DFT results

| Compound | Symmetry | Theory | Result |
|---|---|---|---|
| NiZr2S4 | Cm | r²SCAN shifted to the HSE06 gap | long-wavelength limit of the optical refractive index n∞ 3.69; clamped-ion dielectric permittivity ε(∞) 13.6; RI at 589 nm 3.68; optical anisotropy Δn in the long-wavelength limit 0.091; Δn(589 nm) 0.533; direct absorption edge (α = 1 μm⁻¹) 0.95 eV |
| CuNbF6 | Fm-3m | r²SCAN shifted to the HSE06 gap | long-wavelength limit of the optical refractive index n∞ 1.84; clamped-ion dielectric permittivity ε(∞) 3.39; RI at 589 nm 2.29; direct absorption edge (α = 1 μm⁻¹) 2.49 eV; calculated onset energy in excess of the band gap Eg 0.54 eV; direct absorption edge (α = 10 μm⁻¹) 2.53 eV |